Simulation summary

Within VASP (PBE), Pd/Pd(100) at +2% strain, 510 K and 0.3 ML/s is found to have an adatom diffusion barrier on a flat terrace of 0.761 eV, a log10(island count per cm2) of 12.30, an uncoated seed fraction at a nominal thickness of 1 ML of 19.0 % and a share of atoms swapped into the seed layer of 0.0 %.